1. cubic titanium trialuminide: r²SCAN bulk modulus 116 GPa [observed: TiAl3 (tI8, I4/mmm): bulk modulus = 105.6 GPa (polycrystal, average of single-crystal constants)]
2. CdGa2GeAs4 (space group I-42m, no. 121): r2SCAN+rVV10 bulk modulus 69 GPa
3. double perovskite La2FeCrO6 (space group P2_1/c, no. 14): r2SCAN+U bulk modulus 180 GPa
4. CaCu2In (space group Fm-3m, no. 225): r²SCAN bulk modulus 70 GPa